Simulation summary

According to scalar-relativistic ωB97M-V, a single gas-phase pair of neutral K and Hg atoms (lowest electronic state found, relative to the separate atoms) (remark: not checked against measurements) has an interaction energy (0.3 Å apart) of 8739.2 eV, an interaction energy (0.35 Å apart) of 5885.9 eV, an interaction energy (0.4 Å apart) of 4074.3 eV, an interaction energy (0.45 Å apart) of 2888.8 eV, an interaction energy (0.5 Å apart) of 2102.6 eV and an interaction energy (0.6 Å apart) of 1191.9 eV.